Simulation summary

bare Mo(110), MoO2Cl2 adsorbed on a full inhibitor layer of methanethiol (bound by MeSH → CH3S* + ½ H2; 7.8 per nm²), less one molecule per cell,, 1.54 nm² cell by optB88-vdW//r2SCAN+rVV10 (remark: not checked against measurements; the inhibitors move aside, over an unknown barrier) -> adsorption energy of the intact molecule, negative when bound -2.20 eV
gaseous Ru(Me-amd)2(CO)2, name: dicarbonylbis(N,N'-dimethylacetamidinato)ruthenium by ωB97X-D3(BJ) -> net atomic charge of ruthenium in the Hirshfeld scheme 0.42 e, Hirshfeld charge on each N,N'-dimethylacetamidinato ligand -0.15 e, net charge on each carbonyl ligand from Hirshfeld population analysis -0.06 e
alpha-Al2O3, As-on-Al substitution, charge -1, spin 1/2, about C3 symmetry, nucleus: Al with 6 O at 1.87 to 1.98 Å, 3.19 Å from the atom with the most spin by r2SCAN on HSE06 geometries (remark: the isotropic part lacks core polarization) -> ²⁷Al isotropic hyperfine coupling constant -7.08 MHz, axial part b of the aluminum-27 hyperfine interaction (A∥ = A_iso + 2b) 0.89 MHz
intermediate in the aqueous oxidation of the Si-H bond of Si(SiH3)(CH3)(OH)-H (a cluster model of silicon with carbon) by H2O2, 3 further explicit waters, etchant at 1 mol/L, multistep oxidation; at this point: adduct by ωB97M-V/SMD//B3LYP-D4 -> Wiberg bond index of the Si–H bond to the leaving group 0.87, IAO-derived charge of the silicon center 1.07 e, IAO-derived partial atomic charge on the H being displaced -0.21 e
aqueous cleavage of the P-O bond of PO(OH)2-OSi(OH)3 (a cluster model of phosphosilicate glass) by water (helped by H3PO4), 3 additional explicit water molecules, 1 M etchant, associative mechanism by ωB97M-V/SMD//B3LYP-D4 (remark: this method missed its lab check) -> contribution of the gas-phase electronic energy to Δ‡G at T = 25 °C -95.3 kJ/mol, implicit-solvent correction to the activation free energy at 25 °C 115.4 kJ/mol, vibrational zero-point term in the activation Gibbs energy at T = 25 °C 13.2 kJ/mol, thermal enthalpy correction to ΔG‡ (excluding ZPE) at 25 °C -6.9 kJ/mol, entropic barrier −TΔS‡ at 25 °C 71.0 kJ/mol
clean monoclinic HfO2(001) surface, Cl atom (in Cl3Ti; bonded to Ti, and to Hf of the surface) of reacted TiCl4 (split into Cl3Ti (on Hf and O) and Cl (on Hf)), adsorbed at a surface density of 0.95 × 10¹⁴ per cm² by HSE06 ΔSCF on r2SCAN+rVV10 geometries (remark: its lab check passed, but had no case like this; the surface is metastable, as it has a lower form; other products may be lower) -> Cl 2p3/2 XPS binding energy referred to the vacuum level of the surface before adsorption and calibrated to a single measured peak 204.62 eV
B2 HgCa, geometry optimized at the r²SCAN level by PBEsol + Boltzmann transport with a constant mean free path (remark: not checked against measurements) -> three-axis-averaged transverse orbital Δρ/ρ(0) at Bℓ = 100 T nm (ℓ the mean free path) 1.5 %, three-axis-averaged transverse orbital Δρ/ρ(0) at Bℓ = 1000 T nm (ℓ the mean free path) 30 %, longitudinal Lorentz-force magnetoresistance Δρ/ρ_0 (three-axis mean, B × mean free path = 100 T nm) 0.30 %, longitudinal Lorentz-force magnetoresistance Δρ/ρ_0 (three-axis mean, B × mean free path = 1000 T nm) 4.9 %
GaAs (space group F-43m), ordered alloy with P on 1 of 8 As sites, neutral Ga8As7P cell of symmetry F-43m, in tension along [111], other stresses relaxed by DFT-PBEsol (remark: not checked against measurements; earlier instabilities weren't tested) -> ideal tensile strength (first maximum of the true stress) 13.1 GPa, engineering tensile strain at peak stress 15.9 %, change in ideal tensile strength relative to the pure host 2.1 %